First-principles data

With MACE-MPA-0 (machine-learned potential), we obtain for Na2 Nb1 O4 Tl1(100) surface (space group I4̄2m) (8.8 Å thick layer) a surface energy of 0.52 J/m².

With HSE06, we obtain for D022 TaNi₃(100) surface (space group I4/mmm) (3.6 Å thick layer) (remark: doubtful: it includes the strain energy of another functional's geometry) a surface energy of 2.88 J/m².

Calculations on Mo5 V1(100) surface (space group Cmmm) (6.6 Å thick layer) with PBEsol yield a surface energy of 3.25 J/m².

With PET-OMAD-S (machine-learned potential), we obtain for Ag1 Au1 In1 Y1(110) surface (space group F4̄3m) (4.9 Å thick layer) a surface energy of 1.02 J/m².

Calculations on La1 Si1 Zn1(100) surface (space group I4̄m2) (6.3 Å thick layer) with r2SCAN+SOC (remark: doubtful: it includes the strain energy of another functional's geometry) yield a surface energy of 1.33 J/m².

Calculations on Al1 As3 Ga3 P1(112̄0) surface (space group P3m1) (5.9 Å thick layer) with r2SCAN+D4 yield a surface energy of 0.87 J/m².

Calculations on Al1 Nb1 Ti1 W1(110) surface (space group F4̄3m) (11.2 Å thick layer) with vdW-DF3-opt2 (remark: doubtful: it includes the strain energy of another functional's geometry) yield a surface energy of 2.39 J/m².

With r2SCAN, we obtain for In5 Pt1 Y3(101̄0) surface (space group P6̄2m) (12.8 Å thick layer) a surface energy of 1.04 J/m².